| compound | symmetry | case | method | remark | work function [eV] |
|---|---|---|---|---|---|
| TaNb2W2Si10 | Fmmm | (010) surface, 8.0 Å film | vdW-DF-cx | - | 4.41 |
| TiZrHf₃Se₁₀ | - | antimony on the selenium site (Sb(Se)) (site 2 of 10) in a sheet, 1-in-20 replacement | r2SCAN meta-GGA | doubtful | 5.61 |